DFT results

formula, system, functional, remark, result
bare W(110), "reaction HfCp(NMe2)3 → C11H22HfN3* + H* (by C-H scission; HfCp(NMe2)3 = (cyclopentadienyl)tris(dimethylamido)hafnium) at a full inhibitor layer of methanethiol (bound by MeSH → CH3S* + ½ H2; 8.1 per nm²), 1.48 nm² cell, gas at 10 Pa", transition-state theory on r2SCAN+rVV10, "not checked against measurements; a product has no bond to the surface, and might desorb; with estimated vibrations", log10(k_−1/s⁻¹) for the reverse step at 250 °C -2.4
"Mo(110), with half a layer of O in threefold hollows (2×1)", "reaction Ru(dmbd)(CO)3 → C9H9O3Ru* + H* (by C-H scission, on the surface's metal atoms; Ru(dmbd)(CO)3 = tricarbonyl(2,3-dimethylbutadiene)ruthenium), 1.12 nm² cell, gas at 10 Pa", transition-state theory on rev-vdW-DF2//r2SCAN+rVV10, this method missed its lab check on sticking probabilities; with estimated vibrations, log10(k_−1/s⁻¹) for the reverse step at 250 °C 8.8; log10 of the reactive uptake coefficient at 250 °C -6.6
0.25 ML O(hcp)/Ru(0001) in the (2×2) phase, "reaction Ru(EtCp)2 → C14H17Ru* + H* (by C-H scission, on the surface's metal atoms; Ru(EtCp)2 = bis(ethylcyclopentadienyl)ruthenium), supercell area 1.01 nm², p_gas = 10 Pa", transition-state theory on r2SCAN+rVV10, this method missed its lab check on sticking probabilities, log10(k_−1/s⁻¹) for the reverse step at 250 °C 10.1; log10 of the reactive uptake coefficient at 250 °C 0.0
pristine (100) surface of TiN, "reaction WCl5 → WCl4* + Cl* at a full inhibitor layer of acetylacetone (enol) (bound by Hacac → C5H7O2* + ½ H2; 3.4 per nm²), less one molecule per cell,, supercell area 1.78 nm², p_gas = 10 Pa", transition-state theory on optB88-vdW//r2SCAN+rVV10, "not checked against measurements; from a constrained structure, not a true saddle; its electronic state is in doubt; with estimated vibrations", log10(k_−1/s⁻¹) for the reverse step at 400 °C 2.9